First-principles data

compound & case & functional & remark & average Br–Ge ICOHP of added Br bonded to 1 Ge [eV] & mean ICOBI per Br–Ge bond, added Br with 1 Ge neighbours \\
\hline
H-terminated Ge(110) (one H per top Ge atom) with 0.7 H per nm² replaced by Br & lateral cell area of 1.36 nm² & r²SCAN+rVV10 & from a provisional projection & -5.20 & 0.84 \\